Computed values

Within DFT (r2SCAN), Zr(AsO4)F [C2/m] (at 600 K) is found to have a κ_L along a of 2.8 W m⁻¹ K⁻¹, a b-axis lattice thermal conductivity of 2.3 W m⁻¹ K⁻¹ and a c-axis phonon thermal conductivity k_ph of 2.4 W m⁻¹ K⁻¹. ZnBeTe2 [P-4m2] (at 300 K) was studied in r2SCAN+rVV10, where its κ_L along a equals 23 W m⁻¹ K⁻¹, its b-axis lattice thermal conductivity equals 23 W m⁻¹ K⁻¹ and its c-axis phonon thermal conductivity k_ph equals 19 W m⁻¹ K⁻¹. Within DFT (r2SCAN), SrRu2O6 [P-31m] (at 300 K) is found to have a phonon thermal conductivity (κ_ph) of 7.1 W m⁻¹ K⁻¹, a lattice thermal conductivity without isotope scattering of 7.2 W m⁻¹ K⁻¹, a lattice thermal conductivity κ_L for 100 nm grains of 5.3 W m⁻¹ K⁻¹, a lattice thermal diffusivity (D_lat) of 3.1 mm²/s, an isochoric volumetric heat capacity of 2.30 MJ/(m³ K) and a mode-heat-capacity-weighted average anharmonic linewidth as a percentage of frequency of 1.3. Within r2SCAN+U, In₂AlMoO₆ [R3, #146] (600 K) is found to have a κ_L along a of 5.4 W m⁻¹ K⁻¹, a b-axis lattice thermal conductivity of 5.4 W m⁻¹ K⁻¹ and a c-axis phonon thermal conductivity k_ph of 4.8 W m⁻¹ K⁻¹. Within r2SCAN+rVV10, SiTe2 [P21/c] (at 600 K) is found to have a phonon thermal conductivity (κ_ph) of 0.70 W m⁻¹ K⁻¹, a lattice thermal conductivity without isotope scattering of 0.71 W m⁻¹ K⁻¹, a lattice thermal conductivity κ_L for 100 nm grains of 0.62 W m⁻¹ K⁻¹, a lattice thermal diffusivity (D_lat) of 0.59 mm²/s, an isochoric volumetric heat capacity of 1.20 MJ/(m³ K) and a mode-heat-capacity-weighted average anharmonic linewidth as a percentage of frequency of 2.3. RbLuSe₂ [R-3m, #166] (300 K) was studied in r2SCAN+rVV10, where its κ_L along a equals 4.0 W m⁻¹ K⁻¹, its b-axis lattice thermal conductivity equals 4.0 W m⁻¹ K⁻¹ and its c-axis phonon thermal conductivity k_ph equals 2.4 W m⁻¹ K⁻¹. yttrium oxytelluride [Fddd, #70] (300 K) was studied in DFT (r2SCAN), where its κ_L along a equals 5.5 W m⁻¹ K⁻¹, its b-axis lattice thermal conductivity equals 4.0 W m⁻¹ K⁻¹ and its c-axis phonon thermal conductivity k_ph equals 5.2 W m⁻¹ K⁻¹. GaAl₂CrS₆ [C2/c, #15] (300 K) was studied in DFT (r2SCAN), where its phonon thermal conductivity (κ_ph) equals 4.7 W m⁻¹ K⁻¹, its lattice thermal conductivity without isotope scattering equals 4.7 W m⁻¹ K⁻¹, its lattice thermal conductivity κ_L for 100 nm grains equals 2.6 W m⁻¹ K⁻¹, its lattice thermal diffusivity (D_lat) equals 2.5 mm²/s, its isochoric volumetric heat capacity equals 1.88 MJ/(m³ K) and its mode-heat-capacity-weighted average anharmonic linewidth as a percentage of frequency equals 2.0. Within r2SCAN+rVV10, Ca₃Se₂S [Immm, #71] (300 K) is found to have a κ_L along a of 11 W m⁻¹ K⁻¹, a b-axis lattice thermal conductivity of 13 W m⁻¹ K⁻¹ and a c-axis phonon thermal conductivity k_ph of 9.9 W m⁻¹ K⁻¹. Within DFT (r2SCAN), Sr₃FeN₃ [Cmcm, #63] (600 K) is found to have a κ_L along a of 1.8 W m⁻¹ K⁻¹, a b-axis lattice thermal conductivity of 2.0 W m⁻¹ K⁻¹ and a c-axis phonon thermal conductivity k_ph of 2.4 W m⁻¹ K⁻¹. CuPdF4 [P21/c] (at 300 K) was studied in r2SCAN+rVV10, where its κ_L along a equals 7.4 W m⁻¹ K⁻¹, its b-axis lattice thermal conductivity equals 3.6 W m⁻¹ K⁻¹ and its c-axis phonon thermal conductivity k_ph equals 1.5 W m⁻¹ K⁻¹. Within DFT (r2SCAN), La₃AlO₆ [Cmc2₁, #36] (300 K) is found to have a κ_L along a of 2.9 W m⁻¹ K⁻¹, a b-axis lattice thermal conductivity of 2.3 W m⁻¹ K⁻¹ and a c-axis phonon thermal conductivity k_ph of 4.1 W m⁻¹ K⁻¹. GdBi₂O₄Br [P4/mmm, #123] (600 K) was studied in DFT (r2SCAN), where its phonon thermal conductivity (κ_ph) equals 3.1 W m⁻¹ K⁻¹, its lattice thermal conductivity without isotope scattering equals 3.1 W m⁻¹ K⁻¹, its lattice thermal conductivity κ_L for 100 nm grains equals 2.6 W m⁻¹ K⁻¹, its lattice thermal diffusivity (D_lat) equals 1.4 mm²/s, its isochoric volumetric heat capacity equals 2.25 MJ/(m³ K) and its mode-heat-capacity-weighted average anharmonic linewidth as a percentage of frequency equals 6.6. Within DFT (r2SCAN), Ba₂MgO₃ [C2/c, #15] (300 K) is found to have a κ_L along a of 2.2 W m⁻¹ K⁻¹, a b-axis lattice thermal conductivity of 1.8 W m⁻¹ K⁻¹ and a c-axis phonon thermal conductivity k_ph of 2.2 W m⁻¹ K⁻¹. Cd₂SnGeAs₄ [I-4, #82] (600 K) was studied in r2SCAN+rVV10, where its κ_L along a equals 3.0 W m⁻¹ K⁻¹, its b-axis lattice thermal conductivity equals 3.0 W m⁻¹ K⁻¹ and its c-axis phonon thermal conductivity k_ph equals 2.9 W m⁻¹ K⁻¹. Mn₃Pt [P-4m2, #115] (600 K) was studied in DFT (r2SCAN) (remark: metallic, and in good metals electrons carry most of the heat; by PBEsol, their part is 8.2 W/(m K) at 300 K; the lattice part leaves out scattering by electrons, so may be too high), where its κ_L along a equals 3.4 W m⁻¹ K⁻¹, its b-axis lattice thermal conductivity equals 3.4 W m⁻¹ K⁻¹ and its c-axis phonon thermal conductivity k_ph equals 3.2 W m⁻¹ K⁻¹.